| Crystal | Symmetry | System | Theory | Result |
|---|---|---|---|---|
| CsFeOS | #46 | - | r²SCAN | formation energy from the elements -1.44 eV/atom |
| Rb2MgCrF6 | #139 | - | r2SCAN+U | formation energy from the elements -3.21 eV/atom |
| V4C2N | #12 | no spin | r²SCAN | mass per unit volume 5.84 g/cm³; cohesive energy 6.35 eV/atom; electronic DOS g(EF) 0.517 per eV per atom |
| BeCr2S4 | #62 | - | HSE06 | theoretical minimum vertical gap between the valence and conduction bands 1.52 eV; mass per unit volume 3.47 g/cm³ |
| AgErTe2 | #156 | - | r2SCAN+rVV10 | formation energy from the elements -1.02 eV/atom |
| minrecordite CaZn(CO3)2 | - | - | HSE06 | theoretical minimum vertical gap between the valence and conduction bands 7.14 eV |
| Ca3La2Si10 | R-3m | - | r²SCAN | average volume per atom 22.9 A^3/atom |
| BaSc2S4 | #166 | - | PBE | formation energy from the elements -2.02 eV/atom |